First-principles data

Q: What does RPBE//rev-vdW-DF2 give for the reaction AlH(acac)* → Al(acac)* + H* on Ru(0001) (acac: acetylacetonate) (remark: this method puts whole depositions too far uphill)?
A: The reaction energy relative to isolated adsorbed species, without coadsorbate interactions is 0.92 eV.

Task: estimate the rev-vdW-DF2 result for the reaction cyclo[CH(SiI2)CHCHCHCH]* → (Cp)* + SiI2* on Si-terminated tetragonal MoSi2(112) (remark: not checked against measurements; the surface itself rearranges; a pose with a barely broken bond is lower).
Answer: reaction energy relative to isolated adsorbed species, without coadsorbate interactions 0.59 eV